Calculated properties

At the r2SCAN+rVV10 on rescaled PBEsol geometries level, the solute Ge on the (111) surface of Cu (Fm-3m) (unreconstructed, with the B step (close-packed, with a triangular microfacet), on the vicinal (332) surface with terraces 11.7 Å wide, one Ge per 7.6 Å of step, relative to Ge in place of a top-layer Cu atom in the terrace's middle) (remark: not checked against measurements; sensitive to the k-mesh) shows a substitutional site energy at a step-edge Cu position of -0.19 eV, a site energy of the solute embedded in the lower terrace in place of a top-layer copper atom at the step foot of 0.51 eV, an energy of the adatom site at the step, with the extra Cu atom at its bulk chemical potential of 0.20 eV and a relative energy of the adatom-on-terrace configuration (additional Cu atom taken at the bulk energy per atom) of 0.99 eV.